DFT results

[HSE06 ΔSCF on r2SCAN geometries] 2H-aluminum nitride, S_N-Ge_Al pair, charge -2, atom: Al with 3 N at 1.85 to 1.88 Å and 1 S at 2.22 Å, 2.2 Å from the defect (remark: such values missed their lab check, which had only other elements): Al 2p XPS chemical shift relative to the defect-free host = -0.52 eV
[RPBE] 2H-tungsten diselenide, N_Se-Cl_Se pair, 2H polytype, at the measured lattice, charge 0, C3v symmetry, local vibrational mode: the 2nd highest of 3: wave number within the harmonic approximation = 555 cm⁻¹
[BEEF-vdW on rev-vdW-DF2 geometries] clean α-Al2O3(1-102) surface, ordered monolayer of the thiol C18H38S (R-SH → RS* + H*, R = octadecyl, H* on a surface anion), 2.74 molecules per nm², 2 per cell (remark: this kind of calculation missed its lab check; such changes were mostly too negative): ΔWF upon coating (vacuum-level offset, band bending not included) = 0.20 eV
[DD-PBE0 on HSE06 geometries] diamond cubic silicon [Fd-3m], Rh_i, charge +1, spin 1, about Td symmetry, nucleus: Si with 4 Si at 2.35 Å, 4.75 Å from the atom with the most spin, mean of 4 alike (remark: the isotropic part lacks core polarization): ²⁹Si a_iso = 0.95 MHz, ²⁹Si dipolar hyperfine coupling T (A∥ = a_iso + 2T) = -0.03 MHz
[r2SCAN ΔSCF on r2SCAN+rVV10 geometries] fluorinated monoclinic HfO2(001), with 7.6 bridging F per nm², B atom (in B2H6; bonded to 4 H, and to Hf of the surface) of reacted B2H6 (rearranged), coverage 0.95 per nm² (remark: not checked against measurements; one of several forms of this termination; the surface is metastable, as it has a lower form; other products may be lower): B 1s XPS chemical shift referenced to the B atom bonded to B and 4 H in the free B2H6 molecule = -2.74 eV, initial-state contribution to the B 1s core-level shift relative to B bonded to 4 H and B in gas-phase B2H6 = -0.81 eV, core-hole screening contribution to the B 1s binding energy shift with respect to B bound to 4 H and another B in gaseous B2H6 = -1.93 eV
[r2SCAN ΔSCF on r2SCAN+rVV10 geometries] O-precovered Ru(0001) (0.25 ML, hcp sites, 2×2), C atom (bonded to 3 C and N; one of 2 alike) of intact adsorbed Mo(NtBu)2(NMe2)2, coverage 0.57 per nm² (remark: its lab check passed, but had no case like this): C 1s binding energy (referenced to the Fermi level, calibrated to one measured line) = 285.71 eV
[DFT (r2SCAN)] amorphous InZnO_x (In/Zn = 1/3), O atom (bonded to 1 In and 3 Zn; 2.52 Å from the defect) at interstitial H (charge -1; as H on metal; nearest metals Zn at 1.6 Å, Zn at 1.7 Å, In at 3.0 Å, Zn at 3.0 Å and In at 3.1 Å) (remark: not checked against measurements; a learned potential made the glass; the structure isn't a minimum in HSE06; usually not the lowest form at this charge; without the cell's charged background, about 0.2 eV higher per unit of positive charge; with the core hole its sign may differ): initial-state oxygen 1s core-electron binding energy minus its mean value in the film without defects = 0.06 eV, change in the atom's initial-state O 1s binding energy on introducing the defect = -0.39 eV
[r2SCAN-D4//ωB97X-D3(BJ)] gas-phase dissociative ionization e⁻ + AsMe2(OiPr) → AsMe2 + OiPr⁺ (rearranged) + 2 e⁻ (remark: not checked against measurements): 0 K thermochemical limit for the reaction = 8.60 eV
[optB88-vdW//rev-vdW-DF2] CH3C(O)2CHCO* → CH3C(CH)(O)O* + CO* on Ir(100) (remark: the same calculation in rev-vdW-DF2 missed its lab check): ETS − EIS, with the adsorbed reactant as initial state = 0.75 eV
[HSE06 + transition-state theory with a kT/h prefactor] N dangling bond bonded to two Si, close to the interface of Si3N4 on (001) Si, 0.0 Å into the Si from interface 2, total charge -1, reaction: N-H + H in a bond of the channel → bare N + H2 (remark: one path at one site in one model; the bonds that change differ from those named; not checked against measurements): log₁₀ of the forward reaction rate (s⁻¹) including zero-point energy at 125 °C = -2.0, log₁₀ of the forward reaction rate (s⁻¹) including zero-point energy at 400 °C = 4.3
[DFT (r2SCAN)] ScAl [Pm-3m], Ti migration by the vacancy mechanism, on Al's site, paired with a vacancy of Al, rich limits set by the pure elements or spontaneous vacancies, ignoring other compounds (remark: this method missed its lab check; the whole cell distorts, so it may depend on the cell's size; an upper bound; diffusion in real samples may be far faster): Ea for diffusion, equilibrium cv, Sc-rich = 3.47 eV, Ea for diffusion, equilibrium cv, Al-rich = 4.45 eV
[rev-vdW-DF2] reaction RhCp(CO)2* → Rh(cyclo[CCHCHCHCH])(CO)2* + H* on Rh(211) precovered with 7.3 CO per nm², 1.78 nm² cell (remark: this method missed its lab check on clean surfaces' barriers; the barrier may be too high, as the path starts above the reactants' lowest state): ETS − EIS, with the adsorbed reactant as initial state = 1.06 eV, apparent activation energy relative to the gas-phase reactant = -2.42 eV
[DFT (r2SCAN)] tetragonal HfO2:Y,Mo (P42/nmc, 6.25% Y and 3.12% Mo relative to all cations), stress-free, one quasi-random Hf29Y2MoO64 cell (remark: not checked against measurements): min(apc, bpc, cpc) = 5.079 Å, intermediate pseudocubic lattice parameter = 5.091 Å, maximum pseudocubic lattice parameter = 5.216 Å
[harmonic transition-state theory on rev-vdW-DF2] reaction Rh(CH2CHCH2)* → Rh* + CH2CHCH2* on Si-terminated MnP-type RhSi(011) (axes b < a < c) precovered with 15.2 Si per nm², 1.58 nm² cell (remark: this method missed its lab check on clean surfaces' barriers; the saddle has no imaginary mode on a rigid slab; the surface itself rearranges): lg(k_fwd/s⁻¹) at 200 °C = 8.1, lg(k_fwd/s⁻¹) at 300 °C = 9.0, lg(k_fwd/s⁻¹) at 400 °C = 9.6, log₁₀(k_−1/s⁻¹), reverse step, per site with θ = 1 for each reacting adsorbate, T = 300 °C = 9.0
[ωB97X-D3(BJ)] gaseous Re(CH3CH(CH3)O)Cl4: total dipole moment = 3.80 D
[hybrid DFT (HSE06)] rhombohedral yttrium oxyfluoride, N_O (remark: this charge state isn't settled): r_min(N–O), charge state q = +5 = 1.23 Å, off-centre displacement of the N atom at charge +5 = 1.38 Å, r_min(N–O), charge state q = +4 = 1.33 Å, off-centre displacement of the N atom at charge +4 = 2.48 Å, r_min(N–O), charge state q = +2 = 1.39 Å, off-centre displacement of the N atom at charge +2 = 0.49 Å